Compound  Symmetry  System  Functional  Remark  Electron affinity χ [eV]
Rb₃Mn₂Br₇(001) surface  I4/mmm  13.6-Å-thick slab  HISS  not the ground state  2.15
AlNbO₄(010) surface  C2/c  15.1-Å-thick slab  r2SCAN  -  4.18
KCdBiCl₆(11-20) surface  P312  13.8-Å-thick slab  HSE06  -  3.21
B₃PAsSb(010) surface  Cm  8.5-Å-thick slab  HSE06  -  4.48
NaGaAs(001) surface  C2/m  21.3-Å-thick slab  rVV10  -  2.93
Na₂LiCoH₆(110) surface  Fm-3m  9.9-Å-thick slab  SOGGA  -  2.70
RbCl₂F(010) surface  Cm  4.6-Å-thick slab  GAM  -  3.43
Pt3Se4Te2  -  sheet  PBEsol  doubtful  3.97